Calculations on a Sn$_{Si}$-N$_{i}$ pair in silicon (charge 0, spin 1/2, about Cs symmetry, nucleus: Si with 1 N at 1.76 Å, 3 Si at 2.32 to 2.65 Å and 1 Sn at 2.63 Å, 2.65 Å from the atom with the most spin) with DD-PBE0 on HSE06 geometries (remark: sensitive to the k-mesh) yield a net spin within the atom's Voronoi cell of 0.038 electrons.
With PBEsol on HSE06 geometries, we obtain for P on Si's site next to interstitial O in 4H-SiC (space group P63mc) (4H polytype, charge 0, spin 1/2, on the hexagonal site of Si, about Cs symmetry, nucleus: Si with 4 C at 1.84 to 1.88 Å, 2.75 Å from the atom with the most spin) (remark: this charge is never the stable one) a net spin within the atom's Voronoi cell of 0.025 electrons.